Simulation summary

EAM (force field) gives Fe3Ni5 (#6) a lowest optical phonon at the zone centre (negative if imaginary) of 86.14 cm⁻¹.
vdW-DF-cx predicts that IrAsF (#156) (under 2 GPa pressure) has a calculated band gap of 0.00 eV.